When a film, in (100) orientation, of YCu$_{2}$Si$_{2}$ (yttrium copper silicide) (slab thickness of about 8 Å) is calculated with HISS, the work function is 4.24 eV. We ran MACE-MPA-0 (machine-learned potential) on a (110)-oriented surface of elpasolite CrF$_{6}$K$_{2}$Na (thickness t = 11.7 Å) and found that its surface energy σ is 0.52 J m⁻². We ran mBEEF on Mg$_{3}$S$_{2}$Se$_{5}$Zn$_{4}$ (R3m) and found that its calculated max. energy gap near E$_{F}$ is 2.378 eV and its calculated energy gap between occupied and unoccupied states is 2.378 eV. When a (10$\bar{1}$0)-oriented surface of intermetallic NbCu$_{2}$ (P6/mmm) (thickness t = 11.0 Å) is calculated with WC, the mean density of states in a window of roughly ±0.2 eV centred on E$_{F}$ is 0.707 states/eV per atom. When a (100)-oriented surface of ClHfS$_{2}$Tl (P2$_{1}$/m) (thickness t = 16.0 Å) is calculated with LDA, the electron affinity (EA) is 4.40 eV. When BaTiO3 (P4mm) is measured, the electron affinity is 3.82 eV. We ran r²SCAN+D3(BJ)-ATM on a (001)-oriented surface of BaTiO$_{3}$ (barium titanate) (C2/c) (thickness t = 8.9 Å) and found that its electron affinity (EA) is 1.50 eV. When the neutral nickel vacancy (V$_{Ni}$) (12-fold site) in BaNi$_{3}$Ge$_{2}$ (barium nickel germanide) (P6$_{3}$/mmc) (36-atom cell, μ$_{i}$ = μ$_{i}$(pure element)) is calculated with r²SCAN+rVV10, the formation enthalpy is 0.84 eV. When a (001)-oriented surface of LuVO$_{4}$ (lutetium orthovanadate) (P2/c) (thickness t = 5.1 Å) is calculated with GGA-PBEsol, the electron affinity (EA) is 4.56 eV. We ran r²SCAN on a (11$\bar{2}$0)-oriented surface of Al$_{4}$As$_{3}$P (P3m1) (thickness t = 4.0 Å) and found that its valence band maximum below the vacuum level is 6.01 eV. We ran HSE06 on a (110)-oriented surface of chalcopyrite MgSb$_{2}$Sn (thickness t = 9.2 Å) and found that its calculated minimum direct energy gap is 1.205 eV. When Sb$_{3}$Te$_{4}$ (Cmmm) is calculated with MVS, the calculated band gap is 0.00 eV. We ran r²SCAN+rVV10 on a calcium-for-zirconium substitution (Ca$_{Zr}$) in K2NiF4-type Ba$_{2}$O$_{4}$Zr (1 out of 5) and found that its M$_{tot}$ per cell is 2 μB and its highest spin magnetic moment among all atomic sites is 0.387 μB. When a (010)-oriented surface of Y$_{2}$NiGe (yttrium nickel germanide) (P2$_{1}$/m) (thickness t = 4.1 Å) is calculated with HISS, the calculated band gap is 0.39 eV. We ran MS-PBEl on Br substituting for O (2-fold site) in wolframite-type InVO4 (P2/c) (1 in 16) (remark: doubtful: it includes the strain energy of another functional's geometry) and found that its substitution energy is 2.51 eV. When a 2D sheet of YInI$_{6}$ (yttrium indium iodide) (C2) (layer count 1) is calculated with HSE06+D3, the electron affinity (EA) is 4.40 eV. We ran GGA-PBEsol on a (100)-oriented surface of intermetallic Mg$_{5}$Sc$_{3}$ (I4/mmm) (thickness t = 5.0 Å) and found that its surface energy σ is 0.98 J m⁻². When a (100)-oriented surface of intermetallic ZrCoPt$_{2}$ (I4/mmm) (thickness t = 7.8 Å) is calculated with EAM (force field), the surface energy σ is 2.09 J m⁻². When a gold-for-copper substitution (Au$_{Cu}$) in intermetallic Sc$_{5}$Fe$_{2}$Cu (Fmmm) (1 out of 4) is calculated with PET-OMat-S (machine-learned potential), the substitution energy is -1.51 eV. We ran LDA on a neutral carbon interstitial (C$_{i}$) in intermetallic YAu$_{8}$Al$_{4}$ (C2/m) (26-atom cell, μ$_{i}$ = μ$_{i}$(pure element)) (remark: doubtful: it includes the strain energy of another functional's geometry) and found that its formation enthalpy is 2.79 eV. We ran HSE06 on ClLaO$_{4}$Sb$_{2}$ (P4/mmm) and found that its calculated band gap is 1.44 eV. When the neutral oxygen vacancy (V$_{O}$) (site 6 of 6) in ScZn$_{3}$AlO$_{6}$ (scandium zinc aluminum oxide) (R3m) (33-atom supercell) is calculated with HSE06, the calculated max. energy gap near E$_{F}$ is 2.099 eV and the calculated energy gap between occupied and unoccupied states is 2.099 eV. When a film, in (100) orientation, of intermetallic SrPd$_{2}$InSn (thickness t ≈ 9 Å (ordered-cell indices), Pb substitution at the outermost Sn sites) is calculated with r²SCAN, the work function is 3.70 eV. When Rh substituting for Co (next to 4 Co and 8 Fe) in Fe4Co3Pd (I4/mmm) (1 in 12) is calculated with r²SCAN, the mean density of states in a window of roughly ±0.4 eV centred on E$_{F}$ is 0.620 states/eV per atom, the spin polarization near E$_{F}$ is -57.52 %, the M$_{tot}$ per cell is 71.83 μB and the highest spin magnetic moment among all atomic sites is 3.204 μB. When SrB6 (Pm-3m) is measured, a = 4.2 Å (CaB6 type (D21)). We ran r²SCAN on SrB6 (Pm-3m) and found that its length of lattice vector a is 4.191 Å. When O$_{6}$PoPtSr (P312) is calculated with HISS, the calculated minimum direct energy gap is 3.688 eV. When a vanadium-for-tantalum substitution in M'-type lutetium tantalate (1 out of 4) is calculated with r²SCAN, the length of lattice vector a is 5.028 Å, the cell parameter along the b axis is 5.386 Å, the length of lattice vector c is 5.226 Å, the average nearest-neighbor distance at the 6-coordinate dopant site is 1.946 Å and the relative change in volume per atom is -1.962 %. When Mg4ZnSe5 (R3m) is calculated with HSE06, the calculated band gap is 3.01 eV. We ran r²SCAN on a silicon-for-gallium substitution (Si$_{Ga}$) (site 1 of 3) in AlGa$_{3}$N$_{3}$P (Pm) (1 out of 12) and found that its substitution energy is 0.68 eV. When a (10$\bar{1}$0)-oriented surface of intermetallic Pt$_{2}$NiAl$_{4}$ (R$\bar{3}$m) (thickness t = 3.6 Å) is calculated with HISS (remark: doubtful: it includes the strain energy of another functional's geometry), the surface energy σ is 1.88 J m⁻². When BeCd$_{4}$MgS$_{3}$Te$_{3}$ (Cm) is calculated with WC, the volume is 26.5 A^3/atom. When a (110)-oriented surface of intermetallic Rh$_{3}$Cu$_{7}$ (C2/m) (thickness t = 3.5 Å) is calculated with WC (remark: doubtful: it includes the strain energy of another functional's geometry), the surface energy σ is 2.45 J m⁻². We ran r²SCAN on a (101)-oriented surface of CoGe$_{2}$ (cobalt digermanide) (I4/mcm) (thickness t = 3.8 Å) and found that its mean nearest-neighbour distance is 2.366 Å, its z$_{max}$ − z$_{min}$ of the slab's atomic positions is 2.349 Å and its shortest nearest-neighbor distance is 2.349 Å.